monoclinic CaVMoO<sub>6</sub> (space group Cm) / r²SCAN / energy of formation: -2.62 eV per atom
(SOCl2)2(Cl2) (space group P-1) / r²SCAN+D4 / energy of formation: -0.57 eV per atom
rhombohedral Tl<sub>3</sub>AlF<sub>6</sub> (space group R-3m) / PBE / energy of formation: -2.48 eV per atom
tetragonal NH<sub>4</sub>CoF<sub>3</sub> (space group I4/mcm) / r²SCAN+rVV10 / energy of formation: -1.41 eV per atom
rhombohedral Ca<sub>3</sub>Ag<sub>2</sub>Al<sub>7</sub> (space group R-3m) / PBE / energy of formation: -0.32 eV per atom
cubic RbCaF<sub>3</sub> (space group Pm-3m) / r²SCAN / energy of formation: -3.73 eV per atom
La2InGe2 (space group P4/mbm) / PBE / energy of formation: -0.77 eV per atom
tetragonal CoMnF<sub>6</sub> (space group P4/mmm) / r²SCAN+U / energy of formation: -2.42 eV per atom
orthorhombic Na<sub>2</sub>Gd<sub>2</sub>MgS<sub>5</sub> (space group Cmcm) / PBE / energy of formation: -1.70 eV per atom
ScTi2B2O (space group Cmmm) / PBE / energy of formation: -1.55 eV per atom
orthorhombic NaCeTi<sub>2</sub>O<sub>6</sub> (space group Pmc2<sub>1</sub>) / PBE / energy of formation: -3.01 eV per atom
tetragonal FeGaO<sub>2</sub>F<sub>2</sub> (space group I4<sub>1</sub>md) / r²SCAN+U / energy of formation: -2.21 eV per atom
tetragonal LaTeBr (space group P4/nmm) / r²SCAN+D4 / energy of formation: -2.05 eV per atom
LuCoO<sub>3</sub> perovskite / PBEsol / energy of formation: -2.35 eV per atom
rhombohedral RbGeF<sub>3</sub> (space group R3c) / PBEsol / energy of formation: -2.44 eV per atom
CsCoO2 (space group P21) / r²SCAN+U / energy of formation: -1.38 eV per atom